Crystal	Space group	Theory	Net moment [μB per atom]
AlFe₃Na₄O₈	P1	r2SCAN+U	0.0
CFe₂SiZr	Cmcm	r2SCAN meta-GGA	0.0
Ce₂LaRb₃Te₆	C2/m	r2SCAN+rVV10	0.0
Ga₂MnNb	P4/mmm	r2SCAN meta-GGA	0.0